At the r2SCAN+SOC level, GaNa5Ge2 (P21/m, #11) (remark: doubtful: it includes the strain energy of another functional's geometry) shows an enthalpy of formation of -0.20 eV per atom.
According to r2SCAN, Ti substituting for Zr in CaZrP2 (R-3m) (1 in 7) has a cell parameter a of 3.839 Å, a lattice parameter c of 19.78 Å, an average bond length at the dopant site (6 nearest neighbors) of 2.587 Å and a volume change per atom of -1.248 %.
At the PET-OMat-S (machine-learned potential) level, a neutral Al-site vacancy (next to 6 Al, 2 Ga and 4 Zn) in Al3Ga2Zn2 (P-1, #2) (pure-element reservoirs, 28-atom supercell) (remark: doubtful: it relaxed to a cell whose proportions differ from the given one's by over 8%) shows an E_form of 0.21 eV.
According to SevenNet-l3i5 (machine-learned potential), LaBa4O5 (I4, #79) (remark: without LO-TO splitting) has a maximum zone-center phonon frequency (no LO-TO splitting) of 338 cm⁻¹.